Computed values

At the ωB97M-V with measured sublimation enthalpies level, the reaction IrCp(CO)2(g) + 25/2 O3(g) → Ir(s) + 5 CO2(g) + 2 CO(g) + 25/2 O2(g) + 5/2 H2O(g) (remark: this method missed its lab check) shows a ΔH_298K for the reaction of -50.38 eV.
According to ωB97M(2) with measured sublimation enthalpies and rev-vdW-DF2's formation energy of the solid, the reaction 5 Al(C2H5)3(g) + 4 Ti(CH3)Cl3(g) → TiAl(s) + 4 Al(C2H5)2(CH3)(g) + 3 TiCl4(g) + 7/2 C2H4(g) + 7/2 C2H6(g) (remark: the same calculation in ωB97M-V missed its lab check) has a ΔH_298K for the reaction of -0.67 eV.
According to CCSD(T) with measured sublimation enthalpies, the reaction Ru(CH3)Cp(CO)2(g) + CH3OH(g) → Ru(s) + CpH(g) + HCHO(g) + 2 CO(g) + CH4(g) has a ΔH_298K for the reaction of 1.37 eV.
According to ωB97M-V with measured sublimation enthalpies, the reaction RhCl(PF3)2(g) + 1/2 H2O2(g) → Rh(s) + 2 PF3(g) + 1/2 O2(g) + HCl(g) (remark: this method missed its lab check) has a ΔH_298K for the reaction of 0.04 eV.
According to CCSD(T) with measured sublimation enthalpies and rev-vdW-DF2's formation energy of the solid, the overall reaction MoCl$_5$(g) + (13/2) SiH$_2$I$_2$(g) = MoSi$_2$(s) + (5/4) SiCl$_4$(g) + (13/4) SiI$_4$(g) + (13/2) H$_2$(g) has a ΔH_298K for the reaction of -6.82 eV.
At the ωB97M-V with measured sublimation enthalpies level, the reaction MoO2Br2(g) + 3/8 (CH3)2NNH2(g) → Mo(s) + 3/4 CO2(g) + 3/8 N2(g) + 2 HBr(g) + 1/2 H2O(g) (remark: this method missed its lab check) shows a ΔH_298K for the reaction of -0.60 eV.
At the CCSD(T) with measured sublimation enthalpies and rev-vdW-DF2's formation energy of the solid level, the reaction TiF4(g) + 8 SiHCl3(g) → TiSi2(s) + 4 SiCl4(g) + 2 SiF2(g) + 8 HCl(g) shows a ΔH_298K for the reaction of 7.23 eV.
According to ωB97M-V with measured sublimation enthalpies and rev-vdW-DF2's formation energy of the solid, the reaction TaCl5(g) + 9 SiH3Cl(g) → TaSi2(s) + 7 SiH2Cl2(g) + 13/2 H2(g) (remark: this method missed its lab check) has a ΔH_298K for the reaction of -2.85 eV.